At the r²SCAN level, Mo6 Nb1 V2 W3 (space group Cmmm, orthorhombic) shows a resistivity times mean free path along worst axis of 11.4 ×10⁻¹⁶ Ω m².
At the r²SCAN level, erbium(III) sulfide (space group Pnma, orthorhombic) shows an elastic constant (C44) of 57.7 GPa, an elastic constant (C55) of 48.4 GPa and an elastic constant (C66) of 44.7 GPa.
At the r²SCAN level, CuGa2Se4 (space group I-42m) shows a states at the Fermi level per eV per atom of its element (Cu 3d) of 0.88, a states at the Fermi level per eV per atom of its element (Ga 4s) of 0.008, a states at the Fermi level per eV per atom of its element (Ga 4p) of 0.031 and a states at the Fermi level per eV per atom of its element (Se 4p) of 0.73.
According to r²SCAN, Ni2IrSi (space group Fmmm) has a sizes of spin moments (with spin-orbit coupling, Ni) of 0.37 μB, a sizes of spin moments (with spin-orbit coupling, Ir) of 0.16 μB and a net spin moment (with spin-orbit coupling) of 0.81 μB per formula unit.
At the r²SCAN level, Ir1 Mg3 Zn8 (space group R3m, rhombohedral) shows a resistivity times mean free path along worst axis of 26.8 ×10⁻¹⁶ Ω m².
At the r²SCAN level, La1 Ru1 Y3 (space group Cm, monoclinic) shows a mean Bader charge (La) of 0.53 e, a mean Bader charge (Y) of 0.70 e and a mean Bader charge (Ru) of -2.65 e.
According to r²SCAN, post-perovskite CaRhO3 has an elastic constant (C44) of 70.9 GPa, an elastic constant (C55) of 68.4 GPa and an elastic constant (C66) of 86.6 GPa.
According to r²SCAN, Ca1 Pd5 Si1 (space group P4/mmm, tetragonal) has an interband ε2 (3 eV) of 12 and an interband ε2 (5 eV) of 7.2.
According to r²SCAN+rVV10, Cs2RbSb2Br9 (space group P-3m1) has a distance to the next valence band of 1.23 eV.
At the r²SCAN+rVV10 level, Hg2TeBr3 (space group P21/c) shows a formation energy of -0.47 eV per atom.
According to r²SCAN, Cu1 F1 Pb1 S1 (space group P4/nmm, tetragonal) has a distance to the next valence band of 0.19 eV.
At the r²SCAN+rVV10 level, C8H7BF3K (space group Pca21) shows a field gradient Vzz (K) of 2.19 ×10²¹ V/m², a field gradient's asymmetry (K) of 0.07, a quadrupole coupling size (K) of 3.19 MHz, a highest NQR line (K) of 1.60 MHz, a field gradient Vzz (B) of -1.82 ×10²¹ V/m² and a field gradient's asymmetry (B) of 0.08.
At the r²SCAN level, Al2 As1 P1 (space group I-42d, tetragonal) shows an electron density of states mass of 0.71 m_e, an effective density of conduction states at 300 K of 1.5e+19 per cm³, a distance to the next conduction band of 0.00 eV, a hole mass of 0.57 m_e, a hole density of states mass of 1.7 m_e and an effective density of valence states at 300 K of 5.8e+19 per cm³.
At the r²SCAN level, Hf2ZrC2 (space group R-3m) shows a mean Bader charge (Hf) of 1.21 e, a mean Bader charge (Zr) of 1.92 e and a mean Bader charge (C) of -2.17 e.
At the r²SCAN+rVV10 level, C7H9AgF4O4S2 (space group P-1, triclinic) shows a field gradient Vzz (Ag) of -15.7 ×10²¹ V/m² and a field gradient's asymmetry (Ag) of 0.69.
According to r²SCAN, Ir1 La1 (space group Cmcm, orthorhombic) has a calculated band gap of 0.00 eV.